DFT results

Crystal, Space group, System, Method, Remark, net magnetization [μB/atom]
NaCl-type NpN(001) surface, -, film thickness 4.8 Å, HISS, "doubtful: the cells may be in different spin or electronic states, so their differences needn't come from the stated change", 2.0
monoclinic Mn2Pt2PdCo4, "C2/m, No. 12", -, HISS, -, 1.9
FeYO3 orthoferrite(100) surface, -, film thickness 5.5 Å, r²SCAN, -, 0.8
Ir3FeRu, -, "thin film exposing the (001) face, thickness t ≈ 10 Å (ordered-cell indices)", r²SCAN, doubtful, 0.4